First-principles data

crystal & case & method & remark & initial-state chemical shift of the O 1s binding energy from its mean in the defect-free film [eV] & O 1s binding energy shift without final-state effects, relative to the same atom in the absence of the defect [eV] \\
\hline
amorphous InGaZnO4 of low density (5.24 g/cm³) & O atom (bonded to 2 Ga and 1 Zn; 1.96 Å from the defect) at interstitial H (charge -1; as a hydroxyl; nearest metals Ga at 2.5 Å, Ga at 2.7 Å, In at 2.7 Å, Ga at 3.3 Å and Zn at 3.3 Å) & r2SCAN & not checked against measurements; a learned potential made the glass; metals trap two of the electrons, and in HSE06 such forms are almost never as stable as charge +1; includes a lasting rearrangement of the glass; without the cell's charged background, about 0.2 eV higher per unit of positive charge; with the core hole its sign may differ & -0.11 & 0.18 \\